Within r²SCAN, CaWMnP2 (space group I-4m2) (remark: doubtful: it relaxed to a cell whose proportions differ from the given one's by over 8%) is found to have a calculated band gap of 0.00 eV.

Within HSE06+D3, β-acetonitrile (ethanenitrile) (under uniaxial strain of +4.5% in the [010] direction) is found to have a calculated band gap of 8.12 eV.

Within r2SCAN+rVV10, HfNbS3Te (space group P3m1) (-0.75% uniaxial strain along [1-100]) is found to have a calculated band gap of 0.00 eV.

Within M08-SO, ordered Na2Li2Hf0.5Ti0.5O4 (space group P-1) is found to have a calculated band gap of 6.79 eV.